{"compound": "elementary step star-C4(ads) → CCC(ads) + C(ads) on the Al termination of Al3Ti(110)", "system": "star-C4: three bare carbon atoms around a fourth", "method": "r²SCAN+rVV10//rev-vdW-DF2", "remark": "not checked against measurements", "reaction energy (each species adsorbed separately) [eV]": -1.28}
{"compound": "amorphous HfO2 with 6.7 OH per nm²", "system": "reaction [C2H5O]* + HfI4 → I* + [C2H5O]HfI3 at a full inhibitor layer of ethanol (bound by EtOH + OH* → C2H5O* + H2O; 5.9 per nm²), 1.19 nm² cell", "method": "optB88-vdW//r²SCAN+rVV10", "remark": "not checked against measurements; one patch of a glass that a learned potential made; other bonds change too", "reaction energy (from the separated reactants to the separated products) [eV]": 0.15}
{"compound": "α-quartz SiO2(0001) with 9.7 F per nm²", "system": "etch step (*O)SiF3 + HF(g) + HF(g) → *OH + HF(g) + SiF4(g) (HF breaking the last Si-O back bond, with a second HF as the proton's relay; once the site has reacted with 1 HF), 1.44 nm² cell", "method": "rev-vdW-DF2//r²SCAN+rVV10", "remark": "not checked against measurements", "reaction energy (from the separated reactants to the separated products) [eV]": -0.19, "reaction energy (from the separated reactants to the adsorbed products, before desorption) [eV]": -0.93, "desorption energy of both gaseous products [eV]": 0.74}
{"compound": "Ge(111):Cl with one Cl per top Ge", "system": "etch step (*Ge)2GeCl2 + HCl(g) → (*Ge)GeCl3 + *GeH (HCl breaking the Ge-Ge back bond; once the site has reacted with 1 HCl), A = 1.25 nm² per surface cell", "method": "RPBE//r²SCAN+rVV10", "remark": "not checked against measurements; includes the strain of a crowded layer; other bonds change too; the product isn't quite the equation's", "reaction energy (from the separated reactants to the product) [eV]": -0.55}
{"compound": "adsorbate-free Si(001)-(2×1) strained biaxially by −1.5% in the surface plane", "system": "reaction Ge (second layer) + Si (top layer) → Ge (top layer) + Si (second layer) (direct exchange between the top two layers; the two bonded atoms swap places directly, with no adatom or vacancy to help), lateral cell area of 2.29 nm²", "method": "r²SCAN+rVV10", "remark": "not checked against measurements; a bare dimer is flat rather than buckled in some state", "reaction energy [eV]": -0.20, "reaction energy (to the product, at the best site found) [eV]": -0.35}
{"compound": "decomposition of adsorbed SiBrCl2 to adsorbed SiBrCl and adsorbed Cl on the silicon-terminated (10-11) face of hexagonal MoSi2", "method": "optB88-vdW//rev-vdW-DF2", "remark": "not checked against measurements", "reaction energy (each species adsorbed separately) [eV]": -0.82}
{"compound": "pristine W(110)", "system": "reaction MoOF4 → MoF4* + O* at a full inhibitor layer of bis(dimethylamino)dimethylsilane (bound by SiMe2(NMe2)2 → SiC4H12N* + C2H6N*; 1.3 per nm²), slab cell with a surface area of 1.48 nm²", "method": "r²SCAN+rVV10", "remark": "not checked against measurements", "reaction energy (from the separated reactants to the adsorbed products) [eV]": -3.37}
{"compound": "a-SiN:H ([H] = 20 at.%, cell composition Si44N62H26)", "system": "reaction Si-N + HF → Si-F + H-N of one molecule with one Si-N bond, arithmetic mean across 3 typical bonds", "method": "r²SCAN on r²SCAN+rVV10 geometries", "remark": "the same calculation in r2SCAN+rVV10 missed its lab check on reaction energies; the glass is a bond-switching model; many such bonds gave no path; at some sites the attacked bond doesn't fully break", "reaction energy (from the free gas and the empty glass, negative if favourable) [eV]": 0.51}
{"compound": "amorphous Al2O3 with 7.2 OH per nm²", "system": "reaction [C5H7O2]* + Ru(tmm)(CO)3 → [C5H7O2]Ru(tmm)(CO)2* + CO (Ru(tmm)(CO)3 = tricarbonyl(trimethylenemethane)ruthenium) at a full inhibitor layer of acetylacetone (enol) (bound by Hacac + OH* → C5H7O2* + H2O; 3.6 per nm²), 1.11 nm² cell", "method": "r²SCAN+rVV10", "remark": "not checked against measurements; one patch of a glass that a learned potential made; the slab has a lower form", "reaction energy (from the separated reactants to the adsorbed products) [eV]": 1.06, "reaction energy (from the separated reactants to the separated products) [eV]": 1.08}
{"compound": "the reaction MoO2Br2* + BH2* → MoO2Br* + BH2Br* on Mo(110)", "method": "RPBE//rev-vdW-DF2", "remark": "this method puts whole depositions too far uphill", "reaction energy (each species adsorbed separately) [eV]": 0.64}
{"compound": "reaction cyclo[C(CH3)(O)CHCHCHCH]* → (MeCp)* + O* on Ru(0001)", "method": "RPBE//rev-vdW-DF2", "remark": "not checked against measurements", "reaction energy (each species adsorbed separately) [eV]": -1.21}
{"compound": "AlN in the amorphous state", "system": "reaction Al-N + NH3 → Al-NH2 + H-N of one molecule with one Al-N bond, at one 2.06 Å bond picked as typical, with the attacked Al bonded to 4 N, and the leaving N to 5 Al at angles of 90°, 96°, 110° and 154° to the bond", "method": "r²SCAN+rVV10", "remark": "this method missed its lab check on reaction energies; a learned potential made the glass; other bonds change too; the search is unsure in glasses with a metal; the molecule falls apart with no barrier; includes a lasting rearrangement of the glass", "reaction energy (from the free gas and the empty glass, negative if favourable) [eV]": 3.01}
{"compound": "PO* → O* + P* on Al-terminated Al3Ta(110)", "method": "optB88-vdW//rev-vdW-DF2", "remark": "not checked against measurements", "reaction energy (each species adsorbed separately) [eV]": -1.56}
{"compound": "amorphous TiO2 surface bearing 4.1 OH groups per nm²", "system": "reaction [C6H6N]* + MoCl5 → Cl* + [C6H6N]MoCl4 at a full inhibitor layer of aniline (bound by aniline + OH* → C6H6N* + H2O; 2.7 per nm²), less one molecule per cell,, slab cell with a surface area of 1.46 nm²", "method": "HSE06-D3(BJ)//r²SCAN+rVV10", "remark": "not checked against measurements; in the adsorbed product the ligand only bridges to the surface; one patch of a glass that a learned potential made", "reaction energy (from the separated reactants to the adsorbed products) [eV]": -2.00}
{"compound": "reaction CHC* + O* → C2* + OH* on the Ni(111) surface", "method": "rev-vdW-DF2", "remark": "not checked against measurements", "reaction energy (each species adsorbed separately) [eV]": 0.73}
{"compound": "TiN(100) (clean surface)", "system": "reaction [C2H5O]* + Ru(dmbd)(CO)3 → [C2H5O]Ru(dmbd)(CO)2* + CO (Ru(dmbd)(CO)3 = tricarbonyl(2,3-dimethylbutadiene)ruthenium) at a full inhibitor layer of ethanol (bound by EtOH → C2H5O* + ½ H2; 6.7 per nm²), less one molecule per cell,, slab cell with a surface area of 1.78 nm²", "method": "rev-vdW-DF2//r²SCAN+rVV10", "remark": "not checked against measurements", "reaction energy (from the separated reactants to the separated products) [eV]": 1.78}